First-principles data

IGZO (InGaZnO4) (P2/m, monoclinic), gallium–vacancy complex (Ga_Zn–V_In), with its cations ordered, on the In site with 6 O neighbours at a mean 2.19 Å, net spin 2 μB at charge +2 and 1 μB at charge +1; HISS (remark: the same atoms are lower as another defect; such values missed their lab check); free-to-bound emission linewidth at 0 K (electron capture in charge state +2) 0.53 eV
α-quartz silica (P3221, trigonal), magnesium–phosphorus complex (Mg_Si–P_Si), net spin 1 μB at charge +2 and 0 μB at charge +1; hybrid DFT (HSE06) (remark: it has rearranged away from the named sites; such values missed their lab check); free-to-bound emission linewidth at 0 K (electron capture in charge state +2) 0.67 eV
carbon (C) (Fd-3m, cubic), gold substitutional, net spin 2 μB at charge -1 and 1 μB at charge -2; DD-r2SCAN (remark: such values missed their lab check); free-to-bound emission linewidth at 0 K (electron capture in charge state -1) 0.15 eV; spectral width of the emission at T = 0 K (h⁺ capture, initial q = -2) 0.16 eV
hexagonal La2O3 (P-3m1), Cu on La's site, net spin 1 μB at charge -1 and 0 μB at charge -2; HISS (remark: it has rearranged away from the named sites; one vibration describes it poorly; the host also self-traps holes; such values missed their lab check); spectral width of the emission at T = 0 K (h⁺ capture, initial q = -2) 0.39 eV
monoclinic HfO2 (P21/c), N on O's site next to N on O's site, on the O site with 3 Hf neighbours at a mean 2.08 Å and the O site with 3 Hf neighbours at a mean 2.08 Å, net spin 2 μB at charge +2 and 1 μB at charge +1; HISS (remark: the spin is unsure; the host also self-traps holes; such values missed their lab check); spectral width of the emission at T = 0 K (h⁺ capture, initial q = +1) 0.60 eV
c-silicon, germanium–iron complex (Ge_Si–Fe_i), net spin 3 μB at charge +1 and 2 μB at charge 0; DD-r2SCAN (remark: the pair isn't bound at some charges; such values missed their lab check); free-to-bound emission linewidth at 0 K (electron capture in charge state +1) 0.12 eV; spectral width of the emission at T = 0 K (h⁺ capture, initial q = 0) 0.12 eV
bixbyite indium(III) oxide, nitrogen–vacancy complex (N_O–V_In), on the In site with 6 O neighbours at a mean 2.19 Å, net spin 1 μB at charge +3 and 0 μB at charge +2; DD-r2SCAN (remark: it has rearranged away from the named sites; one charge is never the lowest (negative U); the same atoms are lower as another defect; such values missed their lab check); free-to-bound emission linewidth at 0 K (electron capture in charge state +3) 0.48 eV
alpha-aluminum oxide, tellurium substituting for oxygen, net spin 0 μB at charge +6 and 1 μB at charge +5; HISS (remark: it has rearranged away from the named sites; the same atoms are lower as another defect; an unsure charge correction; such values missed their lab check); free-to-bound emission linewidth at 0 K (electron capture in charge state +6) 0.73 eV
monoclinic zirconium dioxide (P21/c, monoclinic), carbon substituting for oxygen, on the O site with 3 Zr neighbours at a mean 2.09 Å, net spin 1 μB at charge +1 and 0 μB at charge 0, in a metastable form at charge 0; hybrid DFT (HSE06) (remark: one charge is never the lowest (negative U); the host also self-traps holes; such values missed their lab check); spectral width of the emission at T = 0 K (h⁺ capture, initial q = 0) 0.57 eV
tetragonal rutile tin dioxide, cobalt substituting for tin, net spin 2 μB at charge +1 and 1 μB at charge 0; DD-r2SCAN (remark: the spin is unsure; such values missed their lab check); free-to-bound emission linewidth at 0 K (electron capture in charge state +1) 0.43 eV
rhombohedral LAO (R-3c, rhombohedral), titanium substituting for aluminum, net spin 0 μB at charge +1 and 1 μB at charge 0; hybrid DFT (HSE06) (remark: such values missed their lab check); spectral width of the emission at T = 0 K (h⁺ capture, initial q = 0) 0.55 eV
4H-silicon carbide (P63mc, hexagonal), scandium–carbon complex (Sc_Si–C_i), on the quasi-cubic site of Si, net spin 0 μB at charge +1 and 1 μB at charge 0; hybrid DFT (HSE06) (remark: such values missed their lab check); free-to-bound emission linewidth at 0 K (electron capture in charge state +1) 0.39 eV; spectral width of the emission at T = 0 K (h⁺ capture, initial q = 0) 0.45 eV